First-principles data

| compound | theory | remark | 298 K reaction enthalpy [kJ/mol] |
|---|---|---|---|
| the gas-phase oxidative addition RhCp(CO) + PH3 → RhH(PH2)Cp(CO) | PW6B95-D3(BJ)//ωB97X-D3(BJ) | the same calculation in ωB97M-V missed its lab check on transition metals' reaction enthalpies | -161.3 |